DFT results

[Boltzmann equation in the hybrid HSE06] θ-aluminum(III) oxide, temperature: 300, grain: 20: direction-averaged lattice thermal conductivity κ_lat at 300 K from the HSE06 phonon BTE = 36.61 W/(m·K), lattice contribution to the thermal conductivity at 300 K, minimized over direction (Boltzmann equation, HSE06 hybrid functional) = 27.32 W/(m·K), HSE06 Boltzmann-transport lattice thermal conductivity anisotropy (highest/lowest direction) at 300 K = 1.75, mean frequency-normalised phonon linewidth at 300 K from HSE06 Boltzmann transport = 0.74 %, relative coherence contribution to the lattice thermal conductivity at 300 K (BTE, HSE06) = 1.22 %, orientation-averaged phonon thermal conductivity at 300 K for a crystallite size of 20 nm, calculated with the HSE06 hybrid functional = 12.7 W/(m·K); vs lab value: Al2O3 (alumina): thermal conductivity = 30 W/(m K) (ceramic, 298 K)
[Boltzmann equation in the hybrid HSE06] Hf2V2O9 [Cmce], temperature: 300: direction-averaged lattice thermal conductivity κ_lat at 300 K from the HSE06 phonon BTE = 3.76 W/(m·K), lattice contribution to the thermal conductivity at 300 K, minimized over direction (Boltzmann equation, HSE06 hybrid functional) = 3.37 W/(m·K), HSE06 Boltzmann-transport lattice thermal conductivity anisotropy (highest/lowest direction) at 300 K = 1.26, mean frequency-normalised phonon linewidth at 300 K from HSE06 Boltzmann transport = 2.66 %, relative coherence contribution to the lattice thermal conductivity at 300 K (BTE, HSE06) = 13.00 %
[Boltzmann equation in the hybrid HSE06] ilmenite potassium metaantimonate, temperature: 300: direction-averaged lattice thermal conductivity κ_lat at 300 K from the HSE06 phonon BTE = 6.39 W/(m·K), smallest eigenvalue of the HSE06 κ_l tensor at 300 K = 2.38 W/(m·K), ratio of the largest to the smallest principal lattice thermal conductivity at 300 K calculated with the HSE06 hybrid functional = 3.5, mean relative phonon linewidth at 300 K (HSE06) = 1.7 %, relative coherence contribution to the lattice thermal conductivity at 300 K (BTE, HSE06) = 3.15 %
[Boltzmann equation in the hybrid HSE06] La2(SO4)(SeO3)2 [C2/c], temperature: 300: direction-averaged lattice thermal conductivity κ_lat at 300 K from the HSE06 phonon BTE = 0.79 W/(m·K), lattice contribution to the thermal conductivity at 300 K, minimized over direction (Boltzmann equation, HSE06 hybrid functional) = 0.60 W/(m·K), HSE06 Boltzmann-transport lattice thermal conductivity anisotropy (highest/lowest direction) at 300 K = 1.57, mean relative phonon linewidth at 300 K (HSE06) = 7.8 %, relative coherence contribution to the lattice thermal conductivity at 300 K (HSE06) = 49 %
[Boltzmann equation in the hybrid HSE06] gallium antimonate [Cmmm], temperature: 300: direction-averaged lattice thermal conductivity κ_lat at 300 K from the HSE06 phonon BTE = 32.81 W/(m·K), smallest eigenvalue of the HSE06 κ_l tensor at 300 K = 17.8 W/(m·K), HSE06 Boltzmann-transport lattice thermal conductivity anisotropy (highest/lowest direction) at 300 K = 2.52, mean frequency-normalised phonon linewidth at 300 K from HSE06 Boltzmann transport = 0.94 %, relative coherence contribution to the lattice thermal conductivity at 300 K (BTE, HSE06) = 0.77 %
[Boltzmann equation in the hybrid HSE06] Ti4WO11 [C2], temperature: 300: direction-averaged lattice thermal conductivity κ_lat at 300 K from the HSE06 phonon BTE = 3.83 W/(m·K), smallest eigenvalue of the HSE06 κ_l tensor at 300 K = 2.60 W/(m·K), ratio of the largest to the smallest principal lattice thermal conductivity at 300 K calculated with the HSE06 hybrid functional = 2.1, mean relative phonon linewidth at 300 K (HSE06) = 4.4 %, relative coherence contribution to the lattice thermal conductivity at 300 K (BTE, HSE06) = 21.04 %
[Boltzmann equation in the hybrid HSE06] LiMgAlO3 [Imm2], temperature: 300, grain: 20: direction-averaged lattice thermal conductivity κ_lat at 300 K from the HSE06 phonon BTE = 22.27 W/(m·K), lattice contribution to the thermal conductivity at 300 K, minimized over direction (Boltzmann equation, HSE06 hybrid functional) = 15.87 W/(m·K), HSE06 Boltzmann-transport lattice thermal conductivity anisotropy (highest/lowest direction) at 300 K = 1.78, mean frequency-normalised phonon linewidth at 300 K from HSE06 Boltzmann transport = 1.30 %, relative coherence contribution to the lattice thermal conductivity at 300 K (BTE, HSE06) = 2.00 %, orientation-averaged phonon thermal conductivity at 300 K for a crystallite size of 20 nm, calculated with the HSE06 hybrid functional = 8.4 W/(m·K)
[Boltzmann equation in the hybrid HSE06] TlLaSe2 [R-3m], temperature: 300: direction-averaged lattice thermal conductivity κ_lat at 300 K from the HSE06 phonon BTE = 0.99 W/(m·K), lattice contribution to the thermal conductivity at 300 K, minimized over direction (Boltzmann equation, HSE06 hybrid functional) = 0.66 W/(m·K), HSE06 Boltzmann-transport lattice thermal conductivity anisotropy (highest/lowest direction) at 300 K = 1.74, mean frequency-normalised phonon linewidth at 300 K from HSE06 Boltzmann transport = 4.83 %, relative coherence contribution to the lattice thermal conductivity at 300 K (BTE, HSE06) = 7.33 %
[Boltzmann equation in the hybrid HSE06] CoIrSb6 [C2/m], temperature: 300, grain: 50 (remark: k-mesh untested): direction-averaged lattice thermal conductivity κ_lat at 300 K from the HSE06 phonon BTE = 16.46 W/(m·K), lattice contribution to the thermal conductivity at 300 K, minimized over direction (Boltzmann equation, HSE06 hybrid functional) = 15.50 W/(m·K), HSE06 Boltzmann-transport lattice thermal conductivity anisotropy (highest/lowest direction) at 300 K = 1.13, orientation-averaged phonon thermal conductivity at 300 K for a crystallite size of 50 nm, calculated with the HSE06 hybrid functional = 4.1 W/(m·K)
[Boltzmann equation in the hybrid HSE06] ordered Sn0.5Ge0.5O2 [Cmmm], temperature: 300: direction-averaged lattice thermal conductivity κ_lat at 300 K from the HSE06 phonon BTE = 33.90 W/(m·K), smallest eigenvalue of the HSE06 κ_l tensor at 300 K = 26.1 W/(m·K), HSE06 Boltzmann-transport lattice thermal conductivity anisotropy (highest/lowest direction) at 300 K = 1.55, mean frequency-normalised phonon linewidth at 300 K from HSE06 Boltzmann transport = 1.04 %, relative coherence contribution to the lattice thermal conductivity at 300 K (BTE, HSE06) = 0.78 %
[Boltzmann equation in the hybrid HSE06] ordered Zr0.5Ti0.5RuRhAl [R3m], temperature: 300: direction-averaged lattice thermal conductivity κ_lat at 300 K from the HSE06 phonon BTE = 23.98 W/(m·K), lattice contribution to the thermal conductivity at 300 K, minimized over direction (Boltzmann equation, HSE06 hybrid functional) = 23.77 W/(m·K), HSE06 Boltzmann-transport lattice thermal conductivity anisotropy (highest/lowest direction) at 300 K = 1.01, mean frequency-normalised phonon linewidth at 300 K from HSE06 Boltzmann transport = 0.30 %, relative coherence contribution to the lattice thermal conductivity at 300 K (BTE, HSE06) = 1.00 %
[Boltzmann equation in the hybrid HSE06] NaAlSi3As2 [R3m], temperature: 300: direction-averaged lattice thermal conductivity κ_lat at 300 K from the HSE06 phonon BTE = 11.18 W/(m·K), smallest eigenvalue of the HSE06 κ_l tensor at 300 K = 1.77 W/(m·K), ratio of the largest to the smallest principal lattice thermal conductivity at 300 K calculated with the HSE06 hybrid functional = 9, mean relative phonon linewidth at 300 K (HSE06) = 0.7 %, relative coherence contribution to the lattice thermal conductivity at 300 K (BTE, HSE06) = 0.61 %
[Boltzmann equation in the hybrid HSE06] YNb3O6 [P-62m], temperature: 300: direction-averaged lattice thermal conductivity κ_lat at 300 K from the HSE06 phonon BTE = 34.22 W/(m·K), lattice contribution to the thermal conductivity at 300 K, minimized over direction (Boltzmann equation, HSE06 hybrid functional) = 16.66 W/(m·K), HSE06 Boltzmann-transport lattice thermal conductivity anisotropy (highest/lowest direction) at 300 K = 2.58, mean frequency-normalised phonon linewidth at 300 K from HSE06 Boltzmann transport = 0.39 %, relative coherence contribution to the lattice thermal conductivity at 300 K (BTE, HSE06) = 0.65 %
[Boltzmann equation in the hybrid HSE06] ζ-divanadium pentoxide, temperature: 300: direction-averaged lattice thermal conductivity κ_lat at 300 K from the HSE06 phonon BTE = 4.00 W/(m·K), smallest eigenvalue of the HSE06 κ_l tensor at 300 K = 1.88 W/(m·K), ratio of the largest to the smallest principal lattice thermal conductivity at 300 K calculated with the HSE06 hybrid functional = 3.4, mean relative phonon linewidth at 300 K (HSE06) = 3.2 %, relative coherence contribution to the lattice thermal conductivity at 300 K (BTE, HSE06) = 13.90 %; vs lab value: V2O5 (Pmmn): thermal conductivity = 4.4 W/(m K) (298 K)
[Boltzmann equation in the hybrid HSE06] Pb3As4O9 [R3m], temperature: 300: direction-averaged lattice thermal conductivity κ_lat at 300 K from the HSE06 phonon BTE = 1.05 W/(m·K), lattice contribution to the thermal conductivity at 300 K, minimized over direction (Boltzmann equation, HSE06 hybrid functional) = 0.97 W/(m·K), HSE06 Boltzmann-transport lattice thermal conductivity anisotropy (highest/lowest direction) at 300 K = 1.11, mean frequency-normalised phonon linewidth at 300 K from HSE06 Boltzmann transport = 4.15 %, relative coherence contribution to the lattice thermal conductivity at 300 K (BTE, HSE06) = 18.91 %
[Boltzmann equation in the hybrid HSE06] Cs2KSc(BO3)2 [P21], temperature: 300: direction-averaged lattice thermal conductivity κ_lat at 300 K from the HSE06 phonon BTE = 0.62 W/(m·K), lattice contribution to the thermal conductivity at 300 K, minimized over direction (Boltzmann equation, HSE06 hybrid functional) = 0.52 W/(m·K), HSE06 Boltzmann-transport lattice thermal conductivity anisotropy (highest/lowest direction) at 300 K = 1.35, mean frequency-normalised phonon linewidth at 300 K from HSE06 Boltzmann transport = 5.94 %, relative coherence contribution to the lattice thermal conductivity at 300 K (BTE, HSE06) = 39.34 %